First-principles data

1. Nb$_3$Cr in Fm$\bar{3}$m, neutral V$_{Nb}$ (next to 4 Cr and 4 Nb), 32-atom cell, Nb-rich: LAK (remark: doubtful: it includes the strain energy of another functional's geometry) formation energy 2.16 eV
2. TaNbV$_2$N$_4$ in P$\bar{6}$m2, O$_{N}$ (next to 3 Ta and 3 V), 1 in 16: HSE06 energy of substitution -1.20 eV